Calculated properties

Calculations on the Cl_O defect in a-In-Ga-O (In/Ga = 1/2) (averaged over sites) with HISS + transition-state theory with r2SCAN prefactors (remark: a learned potential made the glass; not checked against measurements; a lower hop is often missed; one hop doesn't show how mobile it is) yield a log10 of the Cl jump frequency per second via the lowest-barrier path, q = +1, at 100 °C of -15.2, a log10 of the Cl jump frequency per second via the lowest-barrier path, q = +1, at 250 °C of -6.9 and a log10 of the Cl jump frequency per second via the lowest-barrier path, q = +1, at 400 °C of -2.3.

With HSE06, we obtain for interstitial H in amorphous In-Ga-Zn-O with an In:Ga:Zn atomic ratio of 1:2:1 (sample average, EF set to the CBM, μ = ½E(H2)) (remark: a learned potential made the glass; the activation energy is too high, to judge by measurements) a formation energy of the most stable site plus percolation barrier for migration, charge +1 of 0.41 eV.

With CCSD(T)//ωB97X-D3(BJ), we obtain for the gas-phase dissociative ionization e⁻ + SiMe3(iBu) → SiMe2(iBu)⁺ + CH3 + 2 e⁻ (remark: not checked against measurements) an Eth (thermochemical, 0 K) of 9.91 eV.

With LC-ωPBE-D3(BJ)/SMD//B3LYP-D4, we obtain for the aqueous Cd–Te oxidation reaction between Br2 and the Cd(OH)(H2O)2–TeH molecular cluster model of CdTe (3 additional explicit waters, etchant concentration 1 mol L⁻¹, via a stepwise oxidation mechanism, not the lowest route located) (remark: this method missed its lab check; rough, as a constrained structure stands in for a saddle; the vibrations don't confirm a saddle; the metal has fewer neighbors than in many solids, so may react far more easily than its film; the metal may hold too few waters; ωB97M-V's barriers on metals are below measured ones) an overall free-energy barrier ΔG‡ (25 °C, largest climb from the reactants or any earlier minimum) of 12.6 kJ/mol.

With r2SCAN, we obtain for an O atom (bonded to 2 In, 1 Ga and 1 Zn; 3.40 Å from the defect) at an O vacancy holding two H (charge +2; as one H on metal and a hydroxyl; the missing O was bonded to 4 In; nearest metals In at 2.1 Å, In at 2.3 Å, In at 2.3 Å, In at 2.6 Å and Ga at 3.5 Å) in amorphous In-Ga-Zn oxide (In:Ga:Zn = 3:1:2) (remark: such values missed their lab check; a learned potential made the glass) a C_Q(¹⁷O) of 1.23 MHz and an EFG asymmetry parameter η of 0.34.

With r2SCAN+rVV10, we obtain for CoCp(CO)2 adsorbed on bare β-Ga2O3(010) (intact molecule, surface coverage 0.73 nm^-2) (remark: the surface is metastable, as it has a lower form; a bond of the surface opens) a shortest adsorbate–surface Co–Ga distance of 2.40 Å, a shortest adsorbate–surface O–Ga distance of 1.90 Å, a shortest adsorbate–surface C–O distance of 1.29 Å, a largest change in d(Co–C) from the free to the adsorbed molecule of 0.197 Å, a largest change in d(C–O) from the free to the adsorbed molecule of 0.132 Å and a largest Δd(C-C) on adsorption of 0.020 Å.

Calculations on the etch step (*N)(*O)2Si(OH) + H2O(g) → (*O)2Si(OH)2 + *NH (H2O breaking the Si-N back bond) on a-Si2N2O slab carrying 1.7 NH2, 3.4 OH and 3.4 NH per nm² of surface (initial d(Si-O) = 1.62, 1.63, 1.63 Å and d(Si-N) = 1.71 Å at the reacting Si, 1.71 Å bond broken, cell area 1.18 nm²) with r2SCAN+rVV10 (remark: one patch of a glass that a learned potential made; one site of one small amorphous model; the surface is metastable, as it has a lower form) yield a highest occupied orbital energy of the initial slab on the absolute vacuum scale of -5.75 eV, an E_LUMO − E_vac of the slab before reaction of -1.30 eV, a change in outward dipole moment per cell from the initial surface to the transition state of 0.13 e Å and a Hirshfeld (stockholder) charge of the reacting nitrogen atom in the activated complex of -0.30 e.

With LAK on r2SCAN geometries, we obtain for an O atom (bonded to 1 Ga and 3 Zn; 3.27 Å from the defect) at interstitial H (charge -1; as a hydroxyl; nearest metals Zn at 2.4 Å, Ga at 2.6 Å, Zn at 2.6 Å, Ga at 2.6 Å and Zn at 3.0 Å) in non-crystalline Ga-Zn oxide of metal composition Ga:Zn = 1:2 (remark: such values missed their lab check; a learned potential made the glass; metals trap two of the electrons, and in HSE06 such forms are almost never as stable as charge +1) a C_Q(¹⁷O) of 1.91 MHz.

With HSE06 on r2SCAN geometries, we obtain for an In atom (bonded to 5 O; 3.95 Å from the defect) at an O vacancy (charge +2; the missing O was bonded to 2 In, 1 Ga and 1 Zn; nearest metals Zn at 2.3 Å, Ga at 2.3 Å, In at 2.4 Å, In at 2.4 Å and Zn at 3.7 Å) in melt-quenched amorphous InGaZnO4 (quench rate 3 K/ps) (remark: such values missed their lab check, which had only other elements; a learned potential made the glass; the sign means little, as η is near 1) an indium-115 quadrupolar coupling C_Q of 223 MHz.

Calculations on the reaction N-SiH2Me* + NH3 → N-SiHMe(NH2)* + H2 (co-reactant's ligand exchange; following N-H* + SiH3Me → N-SiH2Me* + H2; the grafted Si is bonded to one NH of the surface) on β-Si3N4(0001) surface with 6.0 NH2/nm² and 6.0 NH/nm² (simulation cell of area 1.50 nm²) with r2SCAN+rVV10 (remark: this method missed its lab check on barriers) yield an Ea (from the adsorbed state) of 1.57 eV, a TS energy relative to isolated reactants of 1.25 eV, a reverse activation barrier Ea,r with respect to the adsorbed products of 1.78 eV and an overall Ea (max. rise from any state to a later state, incl. desorption) of 1.57 eV.

Calculations on the etch step *Ga + *SbH2 + HF(g) → *Ga-F + SbH3(g) (HF turning SbH2 into SbH3; once the site has reacted with 2 HF) on clean (110) surface of GaSb (cell area 1.58 nm²) with r2SCAN+rVV10 (remark: the reference surface relaxed to a lower form) yield a new Ga–F bond length in the product of 1.76 Å.

With PBEsol on r2SCAN+rVV10 geometries, we obtain for perovskite KTaO3 with 1 Na for K in 8 formula units (stress-free, space group Pm-3m, pseudocubic axes a ≤ b ≤ c) (remark: not checked against measurements) a mean K Born charge Z* parallel to a of 1.15 e, an average Born effective charge of K along the b axis of 1.15 e, a mean Born effective charge Z*cc of K of 1.15 e, a mean Na Born charge Z* parallel to a of 1.16 e, an average Born effective charge of Na along the b axis of 1.16 e and a mean Born effective charge Z*cc of Na of 1.16 e.

Calculations on a zero-bias junction of FE Hf0.5Zr0.5O2(001) (Pca2_1) with Ti-terminated TiN(111) on both sides (8 cation planes thick, ordered alloy, rock-salt TiN strained to fit the film, abrupt single-domain model, polarization counted from cubic fluorite, with Mo in place of the metal of the electrode's first plane at its top interface, at the top electrode) with spin-polarized r2SCAN+rVV10 on geometries relaxed without spin (remark: the same calculation in r2SCAN+rVV10 missed its lab check; includes any change in the interface's bonding) yield a change in electron barrier height on polarisation reversal (pointing away from the electrode minus towards it) of -0.60 eV.

With r2SCAN with HSE06 band edges, we obtain for a Pd atom occupying an Y lattice site (Pd_Y) in YAG (YAG) (remark: the carriers may be the host's own; a charge may not be stable) a highest stable charge state of 2 e and a lowest charge state that is stable of -3 e.

With r2SCAN ΔSCF on r2SCAN+rVV10 geometries, we obtain for a C atom (bonded to 2 H and 2 C; one of 2 alike) of intact adsorbed BuNH2 on clean (100) surface of TiN (adsorbed at a surface density of 0.86 × 10¹⁴ per cm²) (remark: not checked against measurements) an initial-state part of the C 1s shift (relative to C bonded to 2 H and 2 C in gaseous BuNH2, a mean over 2 such atoms, after adding the adsorbate-free surface's work function) of 0.72 eV.

With HISS, we obtain for O_i close to the Si(111)–SiO2 boundary (2.9 Å into the amorphous SiO2 from interface 1, bonded to 1 O + 1 Si at charge 0, bonded to 2 Si at charge -2, Fermi level at the VBM of Si, against O2 molecules) (remark: one site in one model; includes a wider rearrangement of the stack; not checked against measurements) an E^f (q = -2) of 2.26 eV.

Calculations on the reaction Al(CH3)3* → Al(CH3)2* + CH3* on Al-terminated RuAl(100) precovered with 1.9 chd per nm² (1.61 nm² cell, chd: 1,3-cyclohexadiene) with r2SCAN+rVV10//rev-vdW-DF2 (remark: this method puts whole depositions too far uphill; the program warned about an electronic state) yield an energy of reaction with all species adsorbed separately of 0.28 eV.

With HISS, we obtain for a La vacancy (V_La) in rhombohedral perovskite LAO (total spin moment of 3 μB in the 0 charge state and 2 μB in the -1 charge state) (remark: the spin is unsure; from an extrapolated curve; such barriers missed their lab check, and real ones can be far lower) a classical electron trapping barrier from configuration-coordinate potential energy curves, defect charge 0 before capture of 2.15 eV, a Marcus electron-capture barrier, q = 0 of 2.40 eV, a classical hole trapping barrier from configuration-coordinate potential energy curves, defect charge -1 before capture of 0.02 eV and an activation barrier for capture of a hole at charge -1, Marcus model of 0.03 eV.

Calculations on a Mg atom occupying a Si lattice site (Mg_Si) in 4H-silicon carbide in P6_3mc (4H polytype, charge 0, C3v symmetry, local vibrational mode: the 3rd highest of 3, mostly of atoms other than the defect's Mg, degenerate, in a phonon gap) with r2SCAN (remark: its lab check passed, but had no case like this) yield a harmonic wavenumber shift Δν̃ of the ²⁶Mg-labelled defect relative to the ²⁴Mg defect of -0.7 cm^-1.

With RPBE on r2SCAN geometries, we obtain for a struck Al lattice atom in aluminum oxide (Al2O3) (corundum structure, PKA coordinated by 6 O, 190-atom supercell, T = 0 K, recoil direction about 3° from [000-1] and 61° from the direction to a bonded neighbor, impact parameter 0.2 Å with the Al atom 3.8 Å ahead, single trajectory at a PKA energy of 15.7 eV) (remark: not checked against measurements) an excess potential energy ΔE_pot over the pristine lattice at the trajectory's highest-energy snapshot of 11.08 eV.

With r2SCAN, we obtain for a Zn atom (bonded to 4 O; 3.13 Å from the defect) at interstitial H (charge -1; as a hydroxyl; nearest metals Zn at 2.6 Å, Ga at 2.7 Å, In at 2.7 Å, In at 2.7 Å and Zn at 3.1 Å) in amorphous In-Ga-Zn oxide (In:Ga:Zn = 2:1:1) (remark: such values missed their lab check; a learned potential made the glass; it may ionize in a larger cell; metals trap two of the electrons, and in HSE06 such forms are almost never as stable as charge +1; the sign means little, as η is near 1) a C_Q(⁶⁷Zn) of 32.3 MHz and an EFG asymmetry parameter η of 0.99.

With HSE06+D3(BJ), we obtain for an O vacancy near the interface of amorphous SiO2 on monolayer MoS2 (at a depth of 5.1 Å in amorphous SiO2 from interface 1, 2-fold coordinated by Si) (remark: one site in one model; one charge is only metastable; this method missed its lab check) an E(+1/0) − Ev, 1L-MoS2 of -0.54 eV, a trap depth ε(+1/0) below the monolayer MoS2 CBM of 2.66 eV, a Fermi level above the amorphous SiO2 VBM at which charge states +1 and 0 have equal formation energy of 2.19 eV and a CTL (+1/0) depth below the a-SiO2 CBM of 5.28 eV.

Calculations on Nd-doped wurtzite GaN with Nd on 33.3% of cation sites (single-domain, fully relaxed Ga32Nd16N48 supercell, one special quasi-random structure) with r2SCAN (remark: not checked against measurements) yield an elastic tensor component C11 of 200 GPa, an elastic tensor component C12 of 109 GPa, an elastic tensor component C13 of 106 GPa, an elastic tensor component C33 of 222 GPa and an elastic tensor component C44 of 47 GPa.

Calculations on CH3O(ad) on an Ir(111) slab preloaded with 1.9 C5H4Et groups per nm² (A = 1.61 nm²) with rev-vdW-DF2 (remark: this method missed its lab check on clean surfaces; the clean surface's cell may differ in width) yield a shift in adsorption energy vs. the clean surface (positive if weaker) of 0.00 eV.

Calculations on an O atom (bonded to 2 Ga and 1 Zn; 3.68 Å from the defect) at an O vacancy (charge +2; the missing O was bonded to 1 Ga and 3 Zn; nearest metals Zn at 2.2 Å, Zn at 2.4 Å, Zn at 2.8 Å, Ga at 2.9 Å and Ga at 3.1 Å) in non-crystalline Ga-Zn oxide of metal composition Ga:Zn = 1:5 with HSE06 on r2SCAN geometries (remark: such values missed their lab check; a learned potential made the glass; includes a lasting rearrangement of the glass) yield a C_Q(¹⁷O) of 5.64 MHz.

Calculations on the aqueous-phase ligand exchange between [CrO2(OH)2] and C6H8O7 yielding [CrO2(C6H7O7)(OH)] + H2O (ligand, in any protonation state: citrate) with r2SCAN-D4/SMD//B3LYP-D4 with 12 explicit outer waters (remark: not checked against measurements, and ωB97M-V/SMD's mean absolute error on binding constants is 2.5 log units; a species often fell apart among outer waters) yield a log10 equilibrium constant (25 °C) of -3.2.

With rev-vdW-DF2//r2SCAN+rVV10, we obtain for the etch step (*O)2Si(OH)2 + HF(g) + NH3(g) → (*O)SiF(OH)2 + *OH + NH3(g) (HF breaking the Si-O back bond, with NH3 as the proton's relay) on amorphous SiO2 with an OH coverage of 4.1 nm⁻² (initial Si site coordination: 4 O at 1.60/1.63/1.64/1.64 Å, A_cell = 1.45 nm²) (remark: r2SCAN+rVV10 missed its lab check on barriers; a higher saddle may lie on the way; one patch of a glass that a learned potential made; one site of one small amorphous model; the saddle covers only a later part of the step; the surface is metastable, as it has a lower form) an intrinsic activation energy (relative to the adsorbed reactant) of 0.74 eV and a transition state energy with respect to the separated reactants of -1.07 eV.

Calculations on an intermediate of the gas-phase ligand exchange Ta(N(CH3)2)5 + AlH(CH3)2 → TaH(N(CH3)2)4 + Al(N(CH3)2)(CH3)2 (singlet, with both the old and the new bonds) with PBE0-D3(BJ)//ωB97X-D3(BJ) (remark: not checked against measurements) yield an enthalpy relative to the separated reactants at 298 K of -150.5 kJ/mol.

With r2SCAN, we obtain for the Be-As pair (Be_i–As_N) in gallium nitride (GaN) (charge +2, Cs symmetry, local vibrational mode: the 2nd highest of 7) (remark: may lie within the host's longitudinal optical band) a harm. freq. of 775 cm^-1.

With r2SCAN, we obtain for Hf at the Mo Σ3 (111) symmetric tilt GB with [1-10] tilt axis (bcc) (preferred segregation site, areal solute density 1/0.69 nm⁻²) a closest Hf-Mo separation at the solute atom of 2.74 Å, a Bader charge of solute Hf of 1.28 e and a site volume of the Hf solute from Voronoi tessellation of 18.5 Å^3.

With RPBE//rev-vdW-DF2, we obtain for the formation of AlH* and N(CH3)3* from AlH(N(CH3)3)* on the NiAl(100) surface terminated by Al atoms (remark: this method puts whole depositions too far uphill) an energy of reaction with all species adsorbed separately of 0.02 eV.

Calculations on the band of the rock of SiH3 bonded to Si (one mode per cell) at the reacting site after the step Si2H6(g) → Si2H5* + H* (at the two atoms of one dimer (bare Si and bare C)) on silicon (001) (clean, 2x1 reconstruction) (simulation cell of 2.4 nm²) with r2SCAN+rVV10 (remark: not checked against measurements; the product may have lower forms) yield an out-of-plane IR intensity per cell of 7.2 km/mol.